1. In₆P₅As [C222, No. 21], +1.2% (001) biaxial strain: SevenNet-0 (machine-learned potential) elastic strain energy 2.103 meV atom⁻¹, mean in-plane normal stress in the tension-positive convention 1.028 GPa
2. corundum-type indium sesquioxide, +2% (112̄0) biaxial strain: PET-OMat-S+D3(BJ) (machine-learned potential) elastic strain energy 6.992 meV atom⁻¹, mean in-plane normal stress in the tension-positive convention 4.179 GPa
3. wurtzite gallium(III) phosphide [P6₃mc, No. 186], +3.6% shear deformation between [112̄0] and [0001]: PET-MAD-S 1.6 (machine-learned potential) elastic strain energy 3.497 meV atom⁻¹, shear stress τ 1.537 GPa
4. AlCuRu [F4̄3m, No. 216], (111) in-plane biaxial strain of +3%, no out-of-plane cell relaxation: PBE elastic strain energy 23.09 meV atom⁻¹, mean in-plane normal stress in the tension-positive convention 7.713 GPa
5. IrLiCs₂C₆N₆ [Fm3̄m, No. 225], +1.2% (001) biaxial strain: PBEsol elastic strain energy 0.686 meV atom⁻¹, mean in-plane normal stress in the tension-positive convention 0.599 GPa
6. Pt₆STe₅ [Cm, No. 8], +3.6% shear deformation between [100] and [010]: PET-OMat-S (machine-learned potential) elastic strain energy 2.943 meV atom⁻¹, shear stress τ 1.158 GPa
7. MnCoNiAl [P4mm], +2.25% shear strain between [110] and [001]: SevenNet-l3i5 (machine-learned potential) elastic strain energy 1.643 meV atom⁻¹, shear stress τ 2.008 GPa
8. Mg₂Br₃I [P3m1, No. 156], uniaxial [112̄0] strain of +1.5%: PBE+D3(BJ) elastic strain energy 0.930 meV atom⁻¹, uniaxial stress σ (positive in tension) 0.739 GPa
9. zinc(II) oxide, uniaxial [11̄00] strain of +2%: SevenNet-l3i5 (machine-learned potential) elastic strain energy 1.717 meV atom⁻¹, uniaxial stress σ (positive in tension) 2.250 GPa
10. WCoP [Pnma, No. 62], +3.6% shear deformation between [001] and [100]: PBEsol elastic strain energy 6.788 meV atom⁻¹, shear stress τ 5.077 GPa
11. Al₃As₂Sb [I4̄m2, No. 119], -2% (001) biaxial strain: LDA elastic strain energy 6.598 meV atom⁻¹, mean in-plane normal stress in the tension-positive convention -2.232 GPa
12. 2H-aluminium phosphide, +2% strain along the [11̄00] axis, no transverse cell relaxation: PET-OMAD-S (machine-learned potential) elastic strain energy 3.683 meV atom⁻¹, uniaxial stress σ (positive in tension) 2.813 GPa